Computed values

[HSE06 on r2SCAN geometries] a-InGaZnO₄ (low density, 5.53 g/cc), In atom (bonded to 6 O at 2.14 to 2.29 Å), defect-free, quenched sample 6 (remark: such values missed their lab check, which had only other elements; a learned potential made the glass): quadrupole coupling C_Q of ¹¹⁵In = 178 MHz
[LAK on r2SCAN geometries] amorphous In-Ga-Zn oxide (In:Ga:Zn = 1:1:2), In atom (bonded to 5 O; to 6 O without the defect; 3.95 Å from the defect) at an O vacancy (charge +2; the missing O was bonded to 1 In, 1 Ga and 2 Zn; nearest metals Zn at 2.4 Å, In at 2.4 Å, Zn at 2.6 Å, Ga at 2.8 Å and Ga at 3.6 Å) (remark: such values missed their lab check, which had only other elements; a learned potential made the glass; includes a lasting rearrangement of the glass): quadrupole coupling C_Q of ¹¹⁵In = -192 MHz
[LAK on r2SCAN geometries] non-crystalline In–Ga–Zn oxide with [In]:[Ga]:[Zn] = 5:1:6, In atom (with a share of the trapped electrons; neighbours O at 2.10, 2.29 and 2.31 Å; nearest metal In at 3.26 Å; 1.68 Å from the defect) at an O vacancy holding one H (charge -1; as H on metal; the missing O was bonded to 1 In, 1 Ga and 1 Zn; nearest metals In at 1.7 Å, In at 2.0 Å, In at 2.3 Å, Zn at 2.3 Å and Zn at 3.7 Å) (remark: such values missed their lab check, which had only other elements; a learned potential made the glass; the structure isn't a minimum in HSE06; metals trap two of the electrons, and in HSE06 such forms are almost never as stable as charge +1): quadrupole coupling C_Q of ¹¹⁵In = -272 MHz, field-gradient asymmetry η = 0.73
[DFT-r2SCAN] non-crystalline In–Ga–Zn oxide with [In]:[Ga]:[Zn] = 3:1:2, In atom (bonded to 6 O; 3.42 Å from the defect) at interstitial H (charge -1; as H on metal; nearest metals Ga at 1.6 Å, In at 2.2 Å, Zn at 3.2 Å, Zn at 3.3 Å and Zn at 3.3 Å) (remark: such values missed their lab check, which had only other elements; a learned potential made the glass; usually not the lowest form at this charge): quadrupole coupling C_Q of ¹¹⁵In = -181 MHz, field-gradient asymmetry η = 0.71
[HSE06 on r2SCAN geometries] am-In₂O₃, In atom (bonded to 5 O at 2.01 to 2.26 Å), defect-free, quenched sample 3 (remark: such values missed their lab check, which had only other elements; a learned potential made the glass): quadrupole coupling C_Q of ¹¹⁵In = -254 MHz
[HSE06 on r2SCAN geometries] non-crystalline In–Ga–Zn oxide with [In]:[Ga]:[Zn] = 10:1:1, In atom (bonded to 5 O; 3.59 Å from the defect) at an O vacancy (charge 0; the missing O was bonded to 2 In and 1 Ga; nearest metals Ga at 1.8 Å, In at 2.1 Å, In at 2.6 Å, In at 3.1 Å and In at 3.2 Å) (remark: such values missed their lab check, which had only other elements; a learned potential made the glass; it may ionize in a larger cell; the sign means little, as η is near 1): quadrupole coupling C_Q of ¹¹⁵In = 137 MHz
[HSE06 on r2SCAN geometries] amorphous InGaO_x (In/Ga = 3/1), In atom (bonded to 6 O; 2.71 Å from the defect) at an O vacancy holding one H (charge -1; as H on metal; the missing O was bonded to 1 In and 2 Ga; nearest metals Ga at 1.7 Å, Ga at 1.9 Å, In at 2.0 Å, In at 3.2 Å and Ga at 3.2 Å) (remark: such values missed their lab check, which had only other elements; a learned potential made the glass; it may ionize in a larger cell; metals trap two of the electrons, and in HSE06 such forms are almost never as stable as charge +1): quadrupole coupling C_Q of ¹¹⁵In = -211 MHz
[DFT-r2SCAN] non-crystalline In–Ga–Zn oxide with [In]:[Ga]:[Zn] = 4:1:1, In atom (with a share of the trapped electrons; neighbours O at 2.13, 2.18, 2.25 and 2.30 Å; nearest metal In at 2.84 Å; 4.41 Å from the defect) at interstitial H (charge -1; as a hydroxyl; nearest metals In at 2.4 Å, In at 2.5 Å, In at 2.8 Å, In at 2.9 Å and In at 2.9 Å) (remark: such values missed their lab check, which had only other elements; a learned potential made the glass; it may ionize in a larger cell; metals trap two of the electrons, and in HSE06 such forms are almost never as stable as charge +1; includes a lasting rearrangement of the glass): quadrupole coupling C_Q of ¹¹⁵In = 275 MHz, field-gradient asymmetry η = 0.57
[r2SCAN with semicore states] non-crystalline In–Ga–Zn oxide with [In]:[Ga]:[Zn] = 2:1:1, In atom (bonded to 6 O at 2.12 to 2.48 Å), defect-free, quenched sample 3 (remark: such values missed their lab check, which had only other elements; a learned potential made the glass): quadrupole coupling C_Q of ¹¹⁵In = 168 MHz
[HSE06 on r2SCAN geometries] amorphous InGaO_x (In/Ga = 1/1), In atom (neighbours O at 2.08, 2.13, 2.14, 2.17, 2.23 and 2.27 Å; nearest metal Ga at 2.98 Å; 3.66 Å from the defect) at an O vacancy (charge +2; the missing O was bonded to 2 In and 1 Ga; nearest metals In at 2.1 Å, In at 2.4 Å, Ga at 2.6 Å, Ga at 3.6 Å and In at 3.7 Å) (remark: such values missed their lab check, which had only other elements; a learned potential made the glass; includes a lasting rearrangement of the glass): quadrupole coupling C_Q of ¹¹⁵In = -149 MHz, field-gradient asymmetry η = 0.41
[DFT-r2SCAN] amorphous In-Zn oxide (In:Zn = 1:1), In atom (bonded to 6 O; 3.96 Å from the defect) at an O vacancy (charge 0; the missing O was bonded to 2 In and 2 Zn; nearest metals Zn at 1.6 Å, In at 2.0 Å, Zn at 2.1 Å, In at 2.3 Å and Zn at 3.4 Å) (remark: such values missed their lab check, which had only other elements; a learned potential made the glass; it may ionize in a larger cell): quadrupole coupling C_Q of ¹¹⁵In = -154 MHz, field-gradient asymmetry η = 0.88
[LAK on r2SCAN geometries] amorphous In-Ga-Zn oxide (In:Ga:Zn = 2:2:1), In atom (with a share of the trapped electrons; neighbours O at 2.07, 2.12, 2.32 and 2.51 Å; nearest metal In at 2.74 Å; 2.64 Å from the defect) at interstitial H (charge -1; as a hydroxyl; nearest metals In at 2.6 Å, Ga at 2.7 Å, In at 2.8 Å, In at 2.9 Å and In at 2.9 Å) (remark: such values missed their lab check, which had only other elements; a learned potential made the glass; the structure isn't a minimum in HSE06; metals trap two of the electrons, and in HSE06 such forms are almost never as stable as charge +1; includes a lasting rearrangement of the glass): quadrupole coupling C_Q of ¹¹⁵In = -481 MHz, field-gradient asymmetry η = 0.34
[r2SCAN with semicore states] amorphous InZnO_x (In/Zn = 5/1), In atom (bonded to 5 O at 2.11 to 2.17 Å), defect-free, quenched sample 2 (remark: such values missed their lab check, which had only other elements; a learned potential made the glass): quadrupole coupling C_Q of ¹¹⁵In = -185 MHz
[HSE06 on r2SCAN geometries] non-crystalline In–Ga–Zn oxide with [In]:[Ga]:[Zn] = 2:1:2, In atom (bonded to 6 O; 3.78 Å from the defect) at interstitial H (charge -1; as H on metal; nearest metals Zn at 1.6 Å, In at 2.0 Å, Zn at 2.8 Å, Zn at 3.5 Å and Zn at 3.6 Å) (remark: such values missed their lab check, which had only other elements; a learned potential made the glass; usually not the lowest form at this charge): quadrupole coupling C_Q of ¹¹⁵In = -280 MHz
[LAK on r2SCAN geometries] non-crystalline In–Ga–Zn oxide with [In]:[Ga]:[Zn] = 3:1:1, In atom (bonded to 5 O at 2.05 to 2.29 Å), defect-free, quenched sample 4 (remark: such values missed their lab check, which had only other elements; a learned potential made the glass): quadrupole coupling C_Q of ¹¹⁵In = 239 MHz
[DFT-r2SCAN] amorphous InZnO_x (In/Zn = 1/3), In atom (bonded to 5 O and 1 H; to 6 O without the defect; 1.87 Å from the defect) at an O vacancy holding one H (charge +1; as H on metal; the missing O was bonded to 3 In and 1 Zn; nearest metals Zn at 2.0 Å, In at 2.1 Å, In at 2.2 Å, In at 2.7 Å and Zn at 2.8 Å) (remark: such values missed their lab check, which had only other elements; a learned potential made the glass): quadrupole coupling C_Q of ¹¹⁵In = -216 MHz, field-gradient asymmetry η = 0.57
[DFT-r2SCAN] non-crystalline In–Ga–Zn oxide with [In]:[Ga]:[Zn] = 1:3:2, In atom (bonded to 5 O; to 6 O without the defect; 2.50 Å from the defect) at an O vacancy (charge +2; the missing O was bonded to 2 In and 1 Zn; nearest metals In at 2.2 Å, In at 2.5 Å, Zn at 2.7 Å, Ga at 3.4 Å and Ga at 3.5 Å) (remark: such values missed their lab check, which had only other elements; a learned potential made the glass; includes a lasting rearrangement of the glass): quadrupole coupling C_Q of ¹¹⁵In = -150 MHz, field-gradient asymmetry η = 0.37
[LAK on r2SCAN geometries] amorphous In-Ga-Zn oxide (In:Ga:Zn = 4:2:3), In atom (bonded to 5 O; 2.69 Å from the defect) at interstitial H (charge -1; as a hydroxyl; nearest metals Zn at 2.3 Å, Zn at 2.3 Å, Zn at 2.5 Å, In at 2.7 Å and In at 3.1 Å) (remark: such values missed their lab check, which had only other elements; a learned potential made the glass; it may ionize in a larger cell; metals trap two of the electrons, and in HSE06 such forms are almost never as stable as charge +1): quadrupole coupling C_Q of ¹¹⁵In = 200 MHz
[LAK on r2SCAN geometries] non-crystalline In–Ga–Zn oxide with [In]:[Ga]:[Zn] = 5:1:3, In atom (bonded to 5 O; to 6 O without the defect; 2.61 Å from the defect) at an O vacancy holding two H (charge 0; as two H on metals; the missing O was bonded to 3 In and 1 Zn; nearest metals In at 1.9 Å, In at 2.5 Å, In at 2.5 Å, Zn at 2.6 Å and In at 3.6 Å) (remark: such values missed their lab check, which had only other elements; a learned potential made the glass): quadrupole coupling C_Q of ¹¹⁵In = -271 MHz
[LAK on r2SCAN geometries] non-crystalline In–Ga–Zn oxide with [In]:[Ga]:[Zn] = 3:2:1, In atom (bonded to 6 O; 2.44 Å from the defect) at an O vacancy (charge +2; the missing O was bonded to 2 In and 1 Ga; nearest metals In at 2.0 Å, In at 2.4 Å, Ga at 2.6 Å, Ga at 3.0 Å and Ga at 3.4 Å) (remark: such values missed their lab check, which had only other elements; a learned potential made the glass): quadrupole coupling C_Q of ¹¹⁵In = -155 MHz